Calculated properties

Calculations on bis(tert-butylimido)bis(dimethylamido)molybdenum adsorbed on a full inhibitor layer of bis(dimethylamino)dimethylsilane (bound by SiMe2(NMe2)2 → SiC4H12N* + C2H6N*; 1.3 per nm²), less one molecule per cell, on bare tungsten(110) (A = 1.48 nm² per cell) with optB88-vdW//r2SCAN+rVV10 (remark: not checked against measurements) yield a molecular adsorption energy, E(surface + molecule) − E(surface) − E(molecule) of -1.25 eV.
With r2SCAN+rVV10, we obtain for AlCl3 adsorbed on a full inhibitor layer of aniline (bound by aniline → C6H6N* + ½ H2; 1.9 per nm²), less one molecule per cell, on bare ruthenium(0001) (A = 1.57 nm² per cell) (remark: not checked against measurements) a molecular adsorption energy, E(surface + molecule) − E(surface) − E(molecule) of -2.82 eV.